Calculated properties

HSE run on Ni3Fe(110) (#123), t_film = 7.0 Å (remark: doubtful) finished: work function = 4.24 eV
GGA-PBEsol run on CrAl(100) (#129), t_film = 11.9 Å finished: work function = 4.29 eV
GGA-PBEsol run on Ba2AuO4 (I4/mmm), (001) surface, 12.9 Å film finished: work function = 3.23 eV
GGA-PBEsol run on Ca3Sn (P63/m), (10-10) surface, 12.4 Å film finished: work function = 2.76 eV
GGA-PBEsol run on ZrTa5C6(010) (#65), t_film = 20.1 Å finished: work function = 3.72 eV
HISS run on Nb2Rh3Zn(110) (#123), t_film = 4.1 Å finished: work function = 4.30 eV
r²SCAN run on TaCo2In(110) (#225), t_film = 8.6 Å finished: work function = 4.60 eV
HSE03 run on Ru3GaAl2 (Cmmm), (010) surface, 19.0 Å film finished: work function = 4.87 eV